Al$_{2}$MgSeTe$_{3}$ (P1); r²SCAN and r²SCAN+rVV10 (remark: signs depend on the cell's orientation); ionic contribution to the Pockels coefficient r$_{41}$: 0.25 pm/V; ionic contribution to the Pockels coefficient r$_{52}$: 0.24 pm/V; ionic contribution to the Pockels coefficient r$_{63}$: -0.08 pm/V; ionic contribution to the Pockels coefficient r$_{23}$: 0.06 pm/V; ionic contribution to the Pockels coefficient r$_{51}$: -0.05 pm/V; ionic contribution to the Pockels coefficient r$_{13}$: 0.03 pm/V